Simulation summary

## Ti2Ni3Pd3 [C222]
WC results
D(E) averaged from about 0.4 eV below to about 0.4 eV above E_F: 0.923 states/eV per atom